When SrSi [P21/c] is calculated with r2SCAN, the total magnetic moment per atom is 0.00 μB per atom. We ran r2SCAN+U on CeUO₄ [No. 166] and found that its total magnetic moment per atom is 0.00 μB per atom. When Ta₂Nb₂BeB₃ [No. 25] is calculated with r2SCAN, the total magnetic moment per atom is 0.00 μB per atom. When MnCr2SbTe2 [P-3m1] is calculated with r2SCAN, the total magnetic moment per atom is 2.00 μB per atom. When LiNdPb₆ [No. 225] is calculated with LDA (remark: 4f moments left out), the total magnetic moment per atom is 0.00 μB per atom. We ran r2SCAN+U+rVV10 on Ca2Pt3O8 [C2/m] and found that its total magnetic moment per atom is 0.00 μB per atom. When LiMn₂Zn₂P₃ [No. 156] is calculated with r2SCAN+rVV10, the total magnetic moment per atom is 0.00 μB per atom. When FeIClF [P42mc] is calculated with r2SCAN+rVV10, the total magnetic moment per atom is 0.00 μB per atom. We ran r2SCAN on LiCu3Si [R3m] and found that its total magnetic moment per atom is 0.00 μB per atom. When AlSb₂O₆ [No. 136] is calculated with r2SCAN, the total magnetic moment per atom is 0.00 μB per atom. We ran r2SCAN on LiLaRh₄B₄ [No. 22] and found that its total magnetic moment per atom is 0.00 μB per atom. We ran r2SCAN+U on NaFeAlF7 [Imma] and found that its total magnetic moment per atom is 0.00 μB per atom.